Calculations on Y6MoO12 [R-3] (+1.5% strain applied along the [11-20] axis) with DFT-PBEsol yield a ΔE vs. the undeformed cell of 1.464 meV per atom and a σ_uniaxial (tensile > 0) of 2.328 GPa.
Calculations on BaPbBO3Br [P3] ((0001) plane strained biaxially by +2.4%, remaining dimensions unchanged) with MACE-MPA-0 (machine-learned potential) yield a ΔE vs. the undeformed cell of 6.818 meV per atom and a ⟨σ_∥⟩ (tension positive) of 1.727 GPa.
With SCAN+rVV10, we obtain for cooperite (platinum(II) sulfide) ((110)-plane biaxial strain: -2.4%) a ΔE vs. the undeformed cell of 10.83 meV per atom and a ⟨σ_∥⟩ (tension positive) of -3.982 GPa.
Calculations on CaZr2TeO8 [Cmmm] ((001)-plane biaxial strain: +1.5%) with DFT-PBEsol yield a ΔE vs. the undeformed cell of 5.330 meV per atom and a ⟨σ_∥⟩ (tension positive) of 4.389 GPa.
With DFT-PBEsol, we obtain for GaBP2 [P3m1] (-1% uniaxial strain along [1-100]) a ΔE vs. the undeformed cell of 1.018 meV per atom and a σ_uniaxial (tensile > 0) of -2.057 GPa.
With r2SCAN+SOC, we obtain for wolframite-type scandium tantalate (-3% strain applied along the [010] axis) a ΔE vs. the undeformed cell of 5.917 meV per atom and a σ_uniaxial (tensile > 0) of -5.419 GPa.
Calculations on Mg3ZnO4 [C2/m] (+1.5% biaxial strain in the (100) plane) with DFT-r2SCAN yield a ΔE vs. the undeformed cell of 5.011 meV per atom and a ⟨σ_∥⟩ (tension positive) of 5.771 GPa.
With DFT-r2SCAN, we obtain for yttrium oxyselenide [P-3m1] (-1% strain applied along the [11-20] axis) a ΔE vs. the undeformed cell of 0.893 meV per atom and a σ_uniaxial (tensile > 0) of -1.572 GPa.
Calculations on NaInSe2 [P-3m1] ((0001)-plane biaxial strain: -3%) with DFT (LDA) yield a ΔE vs. the undeformed cell of 16.83 meV per atom and a ⟨σ_∥⟩ (tension positive) of -3.952 GPa.
Calculations on SnPb3STeSe2 [Pmm2] (+1% strain applied along the [100] axis) with DFT-PBEsol yield a ΔE vs. the undeformed cell of 0.498 meV per atom and a σ_uniaxial (tensile > 0) of 0.554 GPa.
With DFT-r2SCAN, we obtain for IGZO [R3m] (applied [0001]–[11-20] shear of +3%) a ΔE vs. the undeformed cell of 2.119 meV per atom and a shearing stress (τ) of 1.972 GPa.
Calculations on L12 Pd3Sn [Pm-3m] (+1.5% biaxial strain in the (111) plane) with SG4 yield a ΔE vs. the undeformed cell of 6.414 meV per atom and a ⟨σ_∥⟩ (tension positive) of 4.247 GPa.
Calculations on Ta3Pd2 [I4/mmm] ((001)-plane biaxial strain: -2%) with EAM (force field) yield a ΔE vs. the undeformed cell of 4.860 meV per atom and a ⟨σ_∥⟩ (tension positive) of -2.172 GPa.
With DFT-HSE06, we obtain for SC16 GaAs [Pa-3] (+3% uniaxial strain along [001], other dimensions held) a ΔE vs. the undeformed cell of 7.454 meV per atom and a σ_uniaxial (tensile > 0) of 3.740 GPa.
With MACE-MPA-0 (machine-learned potential), we obtain for ordered In0.5Al0.5Sb0.25As0.75 [P-4m2] (+1.5% strain applied along the [001] axis) a ΔE vs. the undeformed cell of 0.827 meV per atom and a σ_uniaxial (tensile > 0) of 0.657 GPa.
Calculations on V2Ru3Zn [P4/mmm] (-2.4% strain applied along the [001] axis) with DFT-HSE06 yield a ΔE vs. the undeformed cell of 7.273 meV per atom and a σ_uniaxial (tensile > 0) of -7.301 GPa.